Simulation summary

At the r2SCAN, harmonic level, PbLu2S4 (space group Pnma) (element: Pb) shows a one-dimensional root-mean-square displacement of lead at 298 K from r2SCAN of 0.159 Å.